- Sc2O3 (space group R-3c), (0001) surface, ending in Sc over 3 O: DFT-r2SCAN unoccupied surface-state position below the conduction band edge 0.91 eV, azimuthally averaged tensile surface stress -1.7 N/m